compound	space group	case	functional	remark	result
W2N (ditungsten nitride)	I41/amd	freestanding [110]-oriented nanowire, 0.55 nm in diameter,, 12 atoms/cell, cell formula W8N4, 300 K, I ∥ wire axis	PBEsol + non-self-consistent spin-orbit coupling on rescaled r2SCAN geometries	not checked against measurements; partly reconstructed from the ideal cut; functionals differ widely on its moments; its moments gain little, and may vanish with more k-points; run without spin, though it may be magnetic	ballistic conductance (Fermi level shifted by -0.2 eV) 1.13 G₀; ballistic conductance (Fermi level shifted by -0.1 eV) 1.02 G₀; ballistic conductance (Fermi level shifted by +0.1 eV) 1.17 G₀; ballistic conductance (Fermi level shifted by +0.2 eV) 0.456 G₀
HfSi2	Cmcm	free-standing 1.54 nm diameter [001] nanowire, 42 atoms per repeat, as Hf14Si28, 300 K, current along the wire	PBEsol on rescaled r2SCAN geometries	not checked against measurements; partly reconstructed from the ideal cut	ballistic conductance (Fermi level shifted by -0.2 eV) 9.26 G₀; ballistic conductance (Fermi level shifted by -0.1 eV) 7.07 G₀; ballistic conductance (Fermi level shifted by +0.1 eV) 5.25 G₀; ballistic conductance (Fermi level shifted by +0.2 eV) 6.87 G₀
Mo (molybdenum)	Im-3m	freestanding [100]-oriented nanowire, 1.95 nm in diameter,, longitudinal transport at 300 K, 60 atoms per period	RPBE on rescaled r2SCAN geometries	not checked against measurements	ballistic conductance (Fermi level shifted by -0.2 eV) 33.8 G₀; ballistic conductance (Fermi level shifted by -0.1 eV) 35.1 G₀; ballistic conductance (Fermi level shifted by +0.1 eV) 30.4 G₀; ballistic conductance (Fermi level shifted by +0.2 eV) 36.2 G₀
Ni2Al3	P-3m1	free-standing 0.85 nm diameter [2-1-10] nanowire, 17 atoms per repeat, as Al10Ni7, 300 K, current along the wire	PBEsol on rescaled r2SCAN geometries	not checked against measurements	ballistic conductance 3.49 G₀; ballistic conductance per cross-sectional area 0.472 ×10¹⁵ S/m²; ratio to the bulk's ballistic conductance per area 0.792; ratio to the bulk's conductivity (at the same constant relaxation time) 0.297
Ta2N (ditantalum nitride)	P-3m1	freestanding [0001]-oriented nanowire, 1.02 nm in diameter,, 30 atoms/cell, cell formula Ta20N10, 300 K, I ∥ wire axis	PBEsol + non-self-consistent spin-orbit coupling on rescaled r2SCAN geometries	not checked against measurements; functionals differ widely on its moments; run without spin, though it may be magnetic	ballistic conductance (Fermi level shifted by -0.2 eV) 3.07 G₀; ballistic conductance (Fermi level shifted by -0.1 eV) 2.73 G₀; ballistic conductance (Fermi level shifted by +0.1 eV) 2.08 G₀; ballistic conductance (Fermi level shifted by +0.2 eV) 2.14 G₀
IrAl3	P63/mmc	freestanding [10-10]-oriented nanowire, 0.79 nm in diameter,, 24 atoms/cell, cell formula Al18Ir6, 300 K, I ∥ wire axis	PBEsol + non-self-consistent spin-orbit coupling on rescaled r2SCAN geometries	not checked against measurements	ballistic conductance 3.23 G₀; ballistic conductance per cross-sectional area 0.506 ×10¹⁵ S/m²; ratio to the bulk's ballistic conductance per area 1.94; ratio to the bulk's conductivity (at the same constant relaxation time) 1.19
AuAl2 (purple plague)	Fm-3m	freestanding [110]-oriented nanowire, 1.07 nm in diameter,, 21 atoms/cell, cell formula Al14Au7, 300 K, I ∥ wire axis	PBEsol on rescaled r2SCAN geometries	not checked against measurements; partly reconstructed from the ideal cut	ballistic conductance 6.61 G₀; ballistic conductance per cross-sectional area 0.575 ×10¹⁵ S/m²; ratio to the bulk's ballistic conductance per area 0.801; ratio to the bulk's conductivity (at the same constant relaxation time) 0.548
Al3Zr (zirconium trialuminide)	I4/mmm	freestanding [110]-oriented nanowire, 0.48 nm in diameter,, D0₂₃ structure, repeat unit Al4Zr2 (6 atoms), 300 K, transport along the nanowire axis	RPBE on rescaled r2SCAN geometries	not checked against measurements; very sensitive to the Fermi level	ballistic conductance (Fermi level shifted by -0.2 eV) 1.91 G₀; ballistic conductance (Fermi level shifted by -0.1 eV) 1.19 G₀; ballistic conductance (Fermi level shifted by +0.1 eV) 2.35 G₀; ballistic conductance (Fermi level shifted by +0.2 eV) 2.21 G₀